Computed values

compound	system	theory	lattice constant a [Å]	density [g/cm³]	mean distance to the nearest neighbour [Å]	shortest distance from N to its first shell of neighbours [Å]	longest distance from N to its first shell of neighbours [Å]	strain normal to the (111) plane [%]	measured
3C-aluminum nitride	+1.5% (111) biaxial strain	PBEsol	4.414	3.168	1.899	1.899	1.915	-0.545	unstrained AlN (hexagonal, P63mc): density = 3.25 g/cm³ (293 K); unstrained AlN (zincblende, F-43m): a = 4.38 Å (metastable polytype)